Task: estimate the LAK ΔSCF on r2SCAN geometries result for an N atom (bonded to 5 Ta at 2.18 to 2.25 Å and 1 Hf at 2.49 Å; in the electrode's outer plane) in a stack of metal-insulator-metal stack (amorphous HfO$_{2}$, TaN(001) electrodes, O excess of 4.8 atoms/nm²) (remark: atoms' shifts narrowly missed their lab check; one small model of the interface; the stack has a lower, rebuilt form).
Answer: N 1s CEBE (zero at E$_{F}$, scale calibrated to one measured line) 397.57 eV and N 1s core-level shift (CLS) with respect to the mean line inside the electrode -0.40 eV

Q: What does r²SCAN give for an unsupported (111) film with a thickness of 1.86 nm, made of Cu (Fm-3m, No. 225) (9 atomic layers, with 9 N atoms/nm² adsorbed in an ordered layer on the top face, 300 K, current along [10-1], by projection on atomic spheres) (remark: the adsorbed layer is unstable against desorbing as molecules)?
A: The ballistic conductance fraction on the N adatoms is 6.3 %, the layer-resolved ballistic conductance fraction (layer 1 from the top) is 10.5 %, the layer-resolved ballistic conductance fraction (layer 2 from the top) is 8.6 %, the layer-resolved ballistic conductance fraction (layer 3 from the top) is 10.9 %, the layer-resolved ballistic conductance fraction (layer 4 from the top) is 10.5 % and the layer-resolved ballistic conductance fraction (layer 5 from the top) is 10.6 %.

Q: What does r2SCAN+rVV10 give for free-standing wz-ZnO(11-20) (bulk space group P6_3mc, thickness of 10 cation layers) (with 2 H2O taken up on each face per 29 Å² cell) (remark: not checked against measurements; sensitive to the arrangement of H)?
A: The average bond length d$_{avg}$ in cation layer 1 counted from the side where the vacuum level is higher is 1.975 Å, the average bond length d$_{avg}$ in cation layer 2 counted from the side where the vacuum level is higher is 1.972 Å, the average bond length d$_{avg}$ in cation layer 3 counted from the side where the vacuum level is higher is 1.970 Å, the average bond length d$_{avg}$ in cation layer 4 counted from the side where the vacuum level is higher is 1.969 Å, the average bond length d$_{avg}$ in cation layer 5 counted from the side where the vacuum level is higher is 1.969 Å and the average bond length d$_{avg}$ in cation layer 6 counted from the side where the vacuum level is higher is 1.969 Å.

Task: estimate the ωB97X-D3(BJ) result for the gas-phase oxidative addition Ir(EtCp) + NH3 → IrH(EtCp)(NH2).
Answer: partial charge on the product's iridium atom (Hirshfeld scheme) 0.11 e

Q: What does HSE give for the H interstitial (H$_{i}$) in monoclinic ZrO$_{2}$ (charge 0, spin 1/2, about C1 symmetry, nucleus: Zr with 7 O at 2.05 to 2.29 Å, 3.32 Å from the atom with the most spin) (remark: this charge is never the stable one)?
A: The Voronoi spin population of the atom is 0.051 electrons, the spin-up minus spin-down s occupation in the atom's PAW sphere is 0.003 electrons and the N$_{d}$↑ − N$_{d}$↓ in the atom's PAW sphere is 0.034 electrons.

Task: estimate the r²SCAN result for the Σ49 (9-14)[11-2] symmetric tilt grain boundary in fcc Ir.
Answer: distance from the centre of the largest interstitial void to the nearest atomic nucleus 2.30 Å

Q: What does scalar-relativistic Hartree-Fock give for an isolated neutral Sr–Lu atom pair (lowest electronic state found, relative to the separate atoms) (remark: not checked against measurements)?
A: The potential energy of interaction with the atoms 1.4 Å apart is 49.23 eV, the potential energy of interaction with the atoms 1.5 Å apart is 35.21 eV, the potential energy of interaction with the atoms 1.6 Å apart is 25.49 eV, the potential energy of interaction with the atoms 1.8 Å apart is 13.68 eV, the potential energy of interaction with the atoms 2 Å apart is 7.626 eV and the potential energy of interaction with the atoms 2.2 Å apart is 4.314 eV.

Task: estimate the RPBE//rev-vdW-DF2 result for the bimolecular surface reaction of MoOF$_{4}$ and SiH$_{3}$ adsorbates to MoOF$_{3}$ and SiH$_{3}$F adsorbates on the (110) face of molybdenum (remark: this method puts whole depositions too far uphill).
Answer: reaction energy for separately adsorbed reactants and products -1.10 eV

Q: What does ωB97M(2)//PBE0-D3(BJ) give for the gas-phase reaction BMe2(OMe) → BHMe2 + HCHO (remark: not checked against measurements)?
A: The ΔH^‡(298 K), single step is 248.7 kJ mol⁻¹.

Task: estimate the r2SCAN-D4//PBE0-D3(BJ) result for the gas-phase reaction SiHMe(OEt)2 + NH3 → SiMe(NH2)(OEt)2 + H2 (remark: not checked against measurements; the barrier from the reactants' complex may be much higher).
Answer: H$_{TS}$ − ΣH(separated reactants) at 298 K, one step 130.8 kJ mol⁻¹

Q: What does r²SCAN give for a Si dangling bond (backed by three O) with added H near the interface of SiO2 on Si(001) (model 4) (3.3 Å into the amorphous SiO2 from interface 1) (remark: one site in one model; a lower structure may be missing; the same calculation in HSE06 missed its lab check)?
A: The energy gain on capture of a free H atom (positive if bound) without change of the charge state 0 is 4.24 eV and the binding energy E$_{b}$ with respect to a free H atom (E$_{F}$ at the Si CBM, E$_{b}$ > 0 if bound) is 4.24 eV.

Task: estimate the optB88-vdW//rev-vdW-DF2 result for the reaction chd* → cyclo[CH2CHCHCHCHCH]* + H* on Si-terminated hexagonal MoSi2(10-11) (chd: 1,3-cyclohexadiene) (remark: the same calculation in rev-vdW-DF2 missed its lab check).
Answer: E$_{TS}$ − E$_{IS}$, with the adsorbed reactant as initial state 1.22 eV and TS energy vs. gas-phase reactant -0.24 eV